Computed values

La8Pd5Au (space group I-4); r2SCAN; field gradient Vzz (Au) -21.8 ×10²¹ V/m²; field gradient's asymmetry (Au) 0.00; quadrupole coupling size (Au) 288 MHz; highest NQR line (Au) 144 MHz
CrIrSbO₆ (space group P4₂nm); r2SCAN+U; field gradient Vzz (Ir) -28.3 ×10²¹ V/m²; field gradient's asymmetry (Ir) 0.65
LaNiPtAl (space group R3m); r2SCAN; field gradient Vzz (Pt) 28.3 ×10²¹ V/m²; field gradient's asymmetry (Pt) 0.00
V3Co3Pt2 (space group Pmmm); r2SCAN; field gradient Vzz (Pt) -2.98 ×10²¹ V/m²; field gradient's asymmetry (Pt) 0.67
RhPt₂Ag (space group P4/mmm); r2SCAN; field gradient Vzz (Pt) 2.10 ×10²¹ V/m²; field gradient's asymmetry (Pt) 0.00
HgWO₃F₂ (space group P2₁/m); r2SCAN; field gradient Vzz (Hg) -49.4 ×10²¹ V/m²; field gradient's asymmetry (Hg) 0.02; quadrupole coupling size (Hg) 462 MHz; highest NQR line (Hg) 231 MHz
MoPt12Ga3 (space group P4/mmm); r2SCAN; field gradient Vzz (Mo) 0.37 ×10²¹ V/m²; field gradient's asymmetry (Mo) 0.00; quadrupole coupling size (Mo) 0.197 MHz; highest NQR line (Mo) 0.059 MHz
Ru₂Rh₃Pt (space group Cmcm); r2SCAN; field gradient Vzz (Pt) 2.63 ×10²¹ V/m²; field gradient's asymmetry (Pt) 0.05
La₂Ir₃PtGa₄ (space group P4̄m2); r2SCAN; field gradient Vzz (Pt) 19.2 ×10²¹ V/m²; field gradient's asymmetry (Pt) 0.00
Pd3AgAu (space group C2/m); r2SCAN; field gradient Vzz (Au) -2.76 ×10²¹ V/m²; field gradient's asymmetry (Au) 0.50; quadrupole coupling size (Au) 36.4 MHz; highest NQR line (Au) 19.0 MHz
Er₃Ir₄Ge₁₃ (space group Pm3̄n); r2SCAN; field gradient Vzz (Ir) 4.83 ×10²¹ V/m²; field gradient's asymmetry (Ir) 0.00; quadrupole coupling size (Ir) 95.3 MHz; highest NQR line (Ir) 47.6 MHz
La₂Ir₂Sn (space group C2/c); r2SCAN; field gradient Vzz (Ir) 29.2 ×10²¹ V/m²; field gradient's asymmetry (Ir) 0.71